formula & space group & method & average distance d$_{avg}$ from Rb to the 6 nearest atoms [Å] & average distance d$_{avg}$ from Cs to the 6 nearest atoms [Å] \\
\hline
CsRb$_{2}$Br$_{3}$F$_{6}$ & No. 12 & PBEsol & 2.827 & 2.990 \\